Calculated properties

| formula | space group | theory | B0 [GPa] |
|---|---|---|---|
| CaAl2Sb2 | R-3m | PBEsol | 48 |
| MoRh5 | P-62m | PBEsol | 302 |
| Sr3AsBr3 | Pm-3m | PET-OMAD-S+D3(BJ) (machine-learned potential) | 35 |
| KZn2AlS4 | I-42m | PET-MAD-S 1.6+D3(BJ) (machine-learned potential) | 49 |
| CuNiP | F-43m | PET-OMat-S (machine-learned potential) | 148 |
| ordered CsK0.5Rb0.5Se | P-4m2 | HSE03+SOC | 14 |
| Li4SrAs2 | R-3m | MACE-MPA-0 (machine-learned potential) | 39 |
| La2Ir2Cu | Immm | PBEsol | 119 |
| NbCu | Cmcm | PBEsol | 180 |
| PtAl5 | I4/mcm | PBEsol | 110 |
| Ti2PtAu | Cmmm | PBEsol | 192 |
| Mg4P2O | I4/mmm | PBEsol | 88 |
| Zr2GaSb3 | P-4m2 | PET-MAD-S 1.6 (machine-learned potential) | 84 |
| Ca2AuO2Br | R-3m | PET-MAD-S 1.6 (machine-learned potential) | 62 |
| InAl5N6 | R3 | r2SCAN | 198 |
| Nb3Ru | P4/mmm | PBEsol | 222 |